Within DFT-PBEsol, Ag_5 on clean InP(110) (unreacted adsorbed state) (remark: the same calculation in r2SCAN+rVV10 missed its lab check; may include a change of the surface itself; rests on an intact structure that is metastable against reacting with the surface; the flat form isn't level) is found to have an energy of the heaped or upright form less the flat-lying form of 0.30 eV.